Computed values

formula  functional  remark  result  expt.
In₀.₇₅Ga₀.₂₅Sb/In₀.₈₇₅Al₀.₁₂₅Sb heterojunction, pseudomorphic on InSb(001)  HSE06 with spin–orbit coupling  a layer has next to no gap  electron barrier from the first layer into the second 0.230 eV; hole barrier from the first layer into the second 0.090 eV; computed first layer's gap -0.086 eV; computed second layer's gap 0.234 eV  -
β-Al₀.₇₅In₀.₂₅GaO₃/β-Al₀.₂₅Ga₁.₇₅O₃ heterojunction, pseudomorphic on β-Al₀.₂₅Ga₁.₇₅O₃(010)  a dielectric-dependent hybrid with spin–orbit coupling  -  electron barrier from the first layer into the second -0.250 eV; computed first layer's gap 5.584 eV; computed second layer's gap 5.310 eV  -
In₀.₆₂₅Al₀.₃₇₅As₀.₃₁₂₅P₀.₆₈₇₅/In₀.₆₈₇₅Al₀.₂₅Ga₀.₀₆₂₅As₀.₉₃₇₅P₀.₀₆₂₅ heterojunction, pseudomorphic on InP(001)  HSE06 with spin–orbit coupling  -  electron barrier from the first layer into the second -0.426 eV; hole barrier from the first layer into the second -0.287 eV; computed first layer's gap 1.685 eV; computed second layer's gap 0.972 eV  -
Si₀.₇₅Ge₀.₂₅/Si heterojunction, pseudomorphic on Ge(001)  HSE06 with spin–orbit coupling  -  electron barrier from the first layer into the second -0.196 eV; hole barrier from the first layer into the second 0.127 eV; computed first layer's gap 0.537 eV; computed second layer's gap 0.469 eV  the interface of Si with Si0.75Ge0.25: conduction band offset = 0 eV (in size, film, strained, on unstrained Si (y = 0), error 60 meV, in situ x-ray photoemission); the interface of Si0.75Ge0.25 with Si: valence band offset = 0.13 eV (Si0.75Ge0.25's edge is the higher)
In₀.₅₆₂₅Ga₀.₄₃₇₅As₀.₅P₀.₅/AlAs heterojunction, pseudomorphic on GaAs(001)  HSE06 with spin–orbit coupling  -  electron barrier from the first layer into the second 0.285 eV; hole barrier from the first layer into the second 0.451 eV; computed first layer's gap 1.235 eV; computed second layer's gap 1.971 eV  -
GaAs0.0625Sb0.9375/Al0.1875Ga0.8125Sb on GaSb(001)  HSE06 with spin–orbit coupling  -  electron barrier from the first layer into the second 0.225 eV; hole barrier from the first layer into the second 0.075 eV; computed first layer's gap 0.500 eV; computed second layer's gap 0.800 eV  -
β-AlGaO₃/β-Al₁.₅In₀.₂₅Ga₀.₂₅O₃ heterojunction, pseudomorphic on β-Ga₂O₃(001)  a dielectric-dependent hybrid with spin–orbit coupling  -  electron barrier from the first layer into the second -0.008 eV; computed first layer's gap 6.044 eV; computed second layer's gap 6.210 eV  -
Al0.6875Ga0.3125P0.8125Sb0.1875/Zn0.75Cd0.25S0.625Se0.375 on Ge(110)  HSE06 with spin–orbit coupling  this method failed a lab check: barrier for electrons  electron barrier from the first layer into the second -0.258 eV  -
AlAs/In₀.₁₂₅Ga₀.₈₇₅P heterojunction, pseudomorphic on GaAs(001)  HSE06 with spin–orbit coupling  -  electron barrier from the first layer into the second 0.015 eV; hole barrier from the first layer into the second -0.240 eV; computed first layer's gap 1.971 eV; computed second layer's gap 1.747 eV  -
In0.25Al0.375Ga0.375As/InP on InP(001)  HSE06 with spin–orbit coupling  -  electron barrier from the first layer into the second -0.154 eV; hole barrier from the first layer into the second 0.353 eV; computed first layer's gap 1.185 eV; computed second layer's gap 1.384 eV  -
AlN/In0.0625Al0.25Ga0.6875N on AlN(0001)  HSE06 with spin–orbit coupling  -  electron barrier from the first layer into the second -1.333 eV; computed first layer's gap 5.636 eV; computed second layer's gap 3.553 eV  -
In₀.₄₃₇₅Al₀.₀₆₂₅Ga₀.₅P/Ge heterojunction, pseudomorphic on Ge(110)  HSE06 with spin–orbit coupling  this method failed a lab check: barrier for electrons  electron barrier from the first layer into the second -0.307 eV  -